Simulation summary

We ran r²SCAN+SOC on Hf replacing vanadium in rhombohedral VMo7 (space group R-3m) (1/4 substitution) (remark: doubtful: it includes the strain energy of another functional's geometry) and found that its substitution energy is 0.2 eV.
We ran LDA on the (110) surface of TiTaMn (space group I4mm) (10.7 Å film) and found that its work function is 4.7 eV.
When monoclinic RbBS3 (space group P2_1/c) is calculated with HISS, the calculated smallest direct gap is 4.135 eV.
When a neutral Ni-on-Cl antisite defect in trigonal KNiRhCl6 (space group P312) (cell size N_atoms = 27) is calculated with PBEsol, the calculated widest gap near the Fermi level is 0.247 eV.
We ran r2SCAN on hexagonal TiVInC(11-20) surface (space group P6_3mc) (d_slab = 7.6 Å) and found that its mean distance to the nearest neighbour is 2.198 Å, its distance between the film's outermost nuclei is 6.310 Å and its shortest distance between two atoms is 1.898 Å.
We ran r2SCAN on NpPd2Si2 (space group I4/mmm) (remark: not the ground state) and found that its density of states within about 0.4 eV of the Fermi level is 0.811 states/eV per atom, its spin polarisation near the Fermi level is 28.49 % and its largest spin moment on one atom is 3.705 μB.
We ran HSE06 on hexagonal Pd3Ni3Ge2Si(10-10) surface (space group P-62m) (d_slab = 16.1 Å) (remark: doubtful: it includes the strain energy of another functional's geometry) and found that its surface energy is 1.6 J/m2.
When a neutral Sn vacancy in monoclinic Cu2ZnSnSeTe3 (space group Cm) (cell size N_atoms = 32) is calculated with PBEsol, the density of states within about 0.4 eV of the Fermi level is 0.444 states/eV per atom.
When Au substituting for Cu in LaCu4Ga (space group F-43m) (1 in 16) is calculated with r²SCAN+rVV10, the substitution energy is -0.5 eV.
When the (100) surface of CdSnZn2Te4 (space group I-4) (9.8 Å film) is calculated with HSE06, the calculated band gap is 1.4 eV.
We ran r2SCAN on orthorhombic Sr12Ag2MgIn (space group Cmmm) and found that its formation energy is -0.1 eV/atom.
We ran r²SCAN+D3(BJ)-ATM+SOC on orthorhombic KGaH2(001) surface (space group Cmcm) (d_slab = 13.5 Å) and found that its electron affinity is 2.5 eV.
When Ga6PAs4Sb (space group Cm) is calculated with r2SCAN, the lattice constant a is 14.99 Å, the lattice constant b is 4.026 Å and the lattice constant c is 9.622 Å.
When corundum-type indium oxide(11-20) surface (d_slab = 11.0 Å) is calculated with HSE06, the ionization energy is 7.6 eV. When In2O3 (Ia-3) is measured, the ionisation energy is 8.15 eV.
When Pd replacing Pt (9-fold site) in hexagonal HfPtAl (space group P-62c) (1/12 substitution) is calculated with PET-OMat-S (machine-learned potential), the substitution energy is 0.9 eV.
We ran PBEsol on orthorhombic Fe5Sb3As (space group Imm2) and found that its volume is 15 Å³/atom.